Computed values

Within ωB97X-D3(BJ), gaseous MoCl3(OEt)⁺ (doublet, cation of: trichloro(ethoxo)molybdenum) is found to have a θ_max(Cl–Mo–O) of 117 °.
Within ωB97X-D3(BJ), gaseous MoCl4(OMe)⁺ (singlet, cation of: tetrachloro(methoxo)molybdenum) is found to have a θ_max(Cl–Mo–O) of 169 °.
Within ωB97X-D3(BJ), gaseous MoCl4(OH) (name: tetrachloro(hydroxo)molybdenum) is found to have a θ_max(Cl–Mo–O) of 123 °.
gaseous MoCl3(OEt)⁻ (quartet, anion of: trichloro(ethoxo)molybdenum) was studied in ωB97X-D3(BJ), where its θ_max(Cl–Mo–O) equals 124 °.